Task: estimate the harmonic transition-state theory on r²SCAN+rVV10//rev-vdW-DF2 result for the reaction Ru(C2H5)Cp(CO)2* → Ru(C2H5)(CO)2* + (Cp)* on Ru(0001) precovered with 10.1 H per nm² (in-plane cell area 1.59 nm²) (remark: the same calculation in rev-vdW-DF2 missed its lab check on clean surfaces' barriers; the barrier may be too high, as the path starts above the reactants' lowest state; the search may have missed a lower arrangement of the layer; DFT didn't follow the whole path; may be too fast, as any rise to the separated fragments isn't counted).
Answer: base-10 logarithm of the forward reaction rate constant in s⁻¹ at 200 °C -2.2, base-10 logarithm of the forward reaction rate constant in s⁻¹ at 300 °C 0.4, base-10 logarithm of the forward reaction rate constant in s⁻¹ at 400 °C 2.2 and log10(sr) at 300 °C, with sr the reactive sticking coefficient without blocking by the layer 0.0